Computed values

Calculations on the initial uptake of HfCl4 after the inhibitor acetylacetone (enol) (100 Pa; a full layer wherever it stays) on bare Cu(111) vs. a-TiO2 (4.1 OH/nm²) (precursor at 10 Pa) with transition-state theory on r²SCAN+rVV10 (no better than guessing on published processes) (remark: this method missed its lab check on sticking probabilities; first steps on ideal surfaces, not a film's selectivity; one patch of a glass that a learned potential made; this approach missed its lab check on selectivity; uptake on Cu(111) may be too high) yield an orders of magnitude by which uptake on Cu(111) is faster than on TiO2 at 150 °C of 0.0. Calculations on the surface reaction (CH3)2NNH2_ads → N(CH3)2_ads + NH2_ads at the Hf/N-terminated (100) surface of HfN with rev-vdW-DF2 (remark: this method missed its lab check; the program warned about an electronic state) yield an energy barrier for the surface reaction from the adsorbed initial state of 0.25 eV and an apparent activation barrier, referenced to the gas-phase reactant of -1.18 eV. With HSE, we obtain for interstitial H near the interface of amorphous HfO2 on amorphous Al2O3 (0.8 Å into the amorphous Al2O3 from interface 2, bonded to 1 O at charge +1, bonded to 2 Hf at charge -1) (remark: one site in one model; its depth differs with its charge) a spin-only total magnetic moment of the supercell, charge state +1 of 0.00 Bohr magnetons, a d(H–O), shortest bond of the H atom, q = +1 of 1.012 Å and an IAO charge of the H atom, charge state +1 of 0.37 e. Calculations on SrNi12B6 in R-3m (r2SCAN structure) with r²SCAN + SOC yield a product of bulk resistivity and electron mean free path for current along a, with constant mean free path of 14.5 ×10⁻¹⁶ Ω m², a ρ₀λ product along c (constant mean free path approximation) of 14.4 ×10⁻¹⁶ Ω m² and a resistivity scaling figure of merit ρλ (constant-λ approximation, from orientation-averaged σ) of 14.5 ×10⁻¹⁶ Ω m². Calculations on WO2 adspecies on the Si termination of tetragonal WSi2(112) with r²SCAN+rVV10//rev-vdW-DF2 (remark: the same calculation in rev-vdW-DF2 missed its lab check on binding energies; the surface itself rearranges) yield a harmonic Gibbs free energy of adsorption at 10 Pa and 200 °C of -5.04 eV, a harmonic Gibbs free energy of adsorption at 10 Pa and 300 °C of -4.76 eV and a harmonic Gibbs free energy of adsorption at 10 Pa and 400 °C of -4.48 eV. Calculations on a surface W atom (bonded to H and 10 W, and to C of the adsorbate; level with the adsorbate-free surface's top heavy atom; one of 3 alike) beside reacted AlMe3 (split into CH3Al (on W) and 2 × CH3 (on W)) on bare W(110) (coverage 0.88 per nm²) with r²SCAN on r²SCAN+rVV10 geometries (remark: other products may be lower) yield an initial-state Bader charge of W (no core hole) of 0.12 e and an atoms-in-molecules (AIM) charge on W with the core vacancy present and its charge counted of -0.46 e. With HSE, we obtain for Cu on In's site in zinc-blende InP in F-43m (in its lowest form at each charge) a (-/2-) thermodynamic transition level above the valence band edge of 0.67 eV, a ∂(ε(-1/-2) − E_VBM)/∂P of 5 meV/GPa and a pressure dependence of the (-1/-2) level depth below EC, d(EC − ET)/dP of 84 meV/GPa. With PBE0-D3(BJ)//ωB97X-D3(BJ), we obtain for the product complex (PC) for the ligand exchange VOCl3(g) + Al(CH3)3(g) → VO(CH3)Cl2(g) + Al(CH3)2Cl(g) (singlet) (remark: not checked against measurements) a H − H(separated reactants) at 298 K of -113.6 kJ mol⁻¹. With r²SCAN, we obtain for the Sb_{Si} defect in cubic CoSi2 in Fm-3m a point-defect relaxation volume from a 192-site supercell calculation of 10.3 Å³, a nearest defect atom–Co distance of 2.40 Å and a Bader net charge of the antimony atom forming the defect of 0.32 e. With B2GP-PLYP-D3(BJ)//ωB97X-D3(BJ), we obtain for the gas-phase dissociation GaH2Br → GaH2 + Br (remark: not checked against measurements) a bond dissociation energy at 0 K of 3.98 eV. With r²SCAN+rVV10, we obtain for the band of the rock of OH2 bonded to Al (3 modes per cell) on AlN(0001) with OH and H2O coadsorbed in a 3:1 ratio and occupying all top-layer Al sites (1.0 nm² cell) (remark: not checked against measurements; the slab has an unscreened polarization field; noisy force constants) an IR intensity per cell with the field normal to the surface of 25 km/mol. With r²SCAN, we obtain for an O atom (bonded to 3 In; 2.71 Å from the defect) at interstitial H (charge -1; as a hydroxyl; nearest metals In at 2.7 Å, In at 2.7 Å, In at 2.8 Å, In at 3.0 Å and In at 3.1 Å) in amorphous In2O3 (remark: not checked against measurements; a learned potential made the glass; it may ionize in a larger cell; metals trap two of the electrons, and in HSE06 such forms are almost never as stable as charge +1; without the cell's charged background, about 0.2 eV higher per unit of positive charge; with the core hole its sign may differ) an initial-state O 1s core-level binding energy shift relative to the O average in the defect-free film of -0.57 eV and a change in the atom's initial-state O 1s binding energy on introducing the defect of 0.03 eV.